amorphous Ge0.6Al0.4O1.1N0.47 on monolayer WS2 by r2SCAN (remark: a learned potential made the glass; this method failed its lab check) => dielectric film density 3.638 g cm⁻³, optical permittivity of the dielectric 3.116
zinc-blende AlSb(100)/orthorhombic In4Se3(010) by r²SCAN+rVV10 => work of separation (WoS) 0.77 J m-2, smallest cross-interface atomic separation 2.47 Å, interface dipole potential step ΔV 0.78 eV
In0.125Al0.75Ga0.125N/AlN on AlN(0001) by HSE06+SOC => conduction-band edge of the second layer above that of the first layer 1.033 eV, calculated energy gap of the first layer 4.123 eV, calculated energy gap of the second layer 5.636 eV
a-HfO1.22N0.52/Si3Ge by r²SCAN with hybrid band edges (remark: a learned potential made the glass; this method failed its lab check) => conduction-band offset ΔEc (insulator minus the semiconductor) 1.477 eV, valence-band offset ΔEv (barrier for holes from the semiconductor into the insulator) 1.916 eV
Mo0.75W0.25Te2 on WTeS by r²SCAN+rVV10 => binding energy per unit area 17.74 meV Å⁻², vdW gap width 3.603 Å, potential step due to the interface dipole -0.129 eV
Pd on top of CdS(10-10) by r²SCAN with HSE06 band edges (remark: this method failed a lab check: a barrier's change between two contacts on one III–V crystal; this method failed a lab check: a barrier's change between two nitrides or other such compounds on Si or Ge) => electron injection barrier 0.47 eV, hole injection barrier 1.69 eV; vs lab value: Pd on CdS: Schottky barrier for electrons 0.62 eV (300 K, n-type; average where reported values spread)
a-Si0.6Ga0.4O1.8/single-layer MoS2 by dielectric-dependent PBE0 (remark: a learned potential made the glass; this method failed its lab check) => calculated gate dielectric bandgap 7.315 eV
Hf3Pb on amorphous HfO2 by r2SCAN (remark: a learned potential made the glass; this method failed a lab check: effective work function on HfO₂) => EWF 3.501 eV
CoSi on Si(111), with segregated Ba by r²SCAN with HSE06 band edges (remark: this method failed its lab check) => electron injection barrier 0.46 eV, hole injection barrier 0.66 eV
orthorhombic Ag2GeO3(011)/tetragonal SnO2(100) by r²SCAN+rVV10 => work of separation (WoS) 1.32 J m-2, smallest cross-interface atomic separation 1.94 Å, interface dipole potential step ΔV -1.30 eV
cubic LaRh2(110)/cubic TiW(110) [bcc (110)] by r²SCAN+rVV10 => work of separation (WoS) 4.40 J m-2, smallest cross-interface atomic separation 2.30 Å, work function of the film minus that of the substrate -0.74 eV
InP/In0.875Al0.125As0.4375P0.5625 heterojunction, (001) orientation, at the in-plane lattice constant of InP by HSE06+SOC => conduction-band edge of the second layer above that of the first layer -0.033 eV, valence-band edge of the first layer above that of the second layer -0.186 eV, calculated energy gap of the first layer 1.384 eV, calculated energy gap of the second layer 1.165 eV
Pt3Sn on SiGe(001) by r²SCAN with HSE06 band edges (remark: this method failed its lab check) => electron injection barrier 0.89 eV, hole injection barrier 0.14 eV
AlSb0.125P0.875/Sn0.125Ge0.875 heterojunction, (110) orientation, at the in-plane lattice constant of Ge by HSE06+SOC => valence-band edge of the first layer above that of the second layer -1.469 eV, calculated energy gap of the first layer 1.684 eV, calculated energy gap of the second layer 0.266 eV
vertical WS2/Cu2WS4 heterostructure of monolayers by r²SCAN+rVV10 with HSE06 band edges (remark: this method failed a lab check: barrier for holes) => valence-band edge of the bottom layer above that of the top layer -0.491 eV
a-Y0.6Al0.4O1.5/Si by r²SCAN with hybrid band edges (remark: a learned potential made the glass; this method failed its lab check) => conduction-band offset ΔEc (insulator minus the semiconductor) 1.752 eV, valence-band offset ΔEv (barrier for holes from the semiconductor into the insulator) 3.337 eV
In substituting for Si at the C54-TiSi2(311)/Si(111) interface, 1.3×10¹⁴ cm⁻² by HSE06 (remark: the contact is strongly strained; an idealized interface; the same calculation in r2SCAN failed its lab check) => energy of the substitutional solute deep inside the Si region, relative to the primary interface site 1.48 eV, energy at the substitutional site in the third Si atomic layer relative to the main interface site 0.77 eV, E_rel (substitutional, Si atomic layer 2, main interface site = 0) -0.04 eV, site energy w.r.t. the main interface site (substitutional, 1st Si atomic layer) 0.00 eV, substitutional impurity energy on the Si site in bulk C54-TiSi2, relative to the main interface site 1.19 eV
orthorhombic BaAg2(011)/fluorite-type PtIn2(110) by r²SCAN+rVV10 => work of separation (WoS) 1.43 J m-2, smallest cross-interface atomic separation 2.84 Å, work function of the film minus that of the substrate -2.18 eV
ScB2 on InAs(001) by r2SCAN => interfacial energy σ 0.91 J m-2
cubic PbSe(100) with a TiO2(100) [P4_2/mnm] overlayer by r²SCAN+rVV10 with HSE06 band edges => valence-band edge of the film above that of the substrate -3.07 eV
rhombohedral Ba2BiSbO6(10-11)/orthorhombic MgB7(001) by r²SCAN+rVV10 => work of separation (WoS) 2.31 J m-2, smallest cross-interface atomic separation 1.41 Å, interface dipole potential step ΔV -2.68 eV
1T'-MoTe2(001)/cubic NbC(100) by r²SCAN+rVV10 => work of separation (WoS) 0.88 J m-2, smallest cross-interface atomic separation 2.90 Å, work function of the film minus that of the substrate 1.05 eV
crystalline Hf3TaN4/a-HfO2 interface, with 4.5 O/nm² at the interface by r2SCAN (remark: a learned potential made the glass) => vacuum work function of the separated metal slab 5.659 eV
P42/mnm TiO2(100) on P-4m2 AlInP2(001) [zincblende (100)] by r²SCAN+rVV10 with HSE06 band edges => valence-band edge of the film above that of the substrate -2.25 eV, conduction-band edge of the film above that of the substrate -1.06 eV